First-principles data

- Ga dangling bond (backed by three N) with added H near the interface of SiO2 on the polar faces of GaN, 0.7 Å deep in GaN, interface 1, Ga-face (0001) GaN/SiO2: HISS (remark: one site in one model; a metastable level in HSE06; a lower structure may be missing; the passivant doesn't stay bonded at the defect; the defect moves or rebonds away from this site; the same calculation in HSE06 missed its lab check) transition level above valence band of GaN (+1/0) 1.08 eV
- interstitial hydrogen close to the interface between Al2O3 and GaN(0001), 3.5 Å inside GaN from interface 2, where its N face (000-1) meets Al2O3, charge +1 geometry bonded to 1 N, charge -1 geometry bonded to 3 Ga: DFT (r2SCAN) (remark: one site in one model; a metastable level in HSE06; the H stays a proton, with its electrons on the stack's own atoms; its depth differs with its charge; the same calculation in HSE06 missed its lab check) transition level above valence band of GaN (0/-1) 1.30 eV
- Ga dangling bond (backed by three N) with Si in place of the Ga near the interface of Si3N4 on the polar faces of GaN, 0.6 Å deep in GaN, interface 1, Ga-face (0001) GaN/Si3N4: hybrid DFT (HSE06) (remark: one site in one model; the defect moves or rebonds away from this site; a nearby site is lower; its depth differs with its charge; this method missed its lab check) transition level above valence band of GaN (+2/+1) 1.99 eV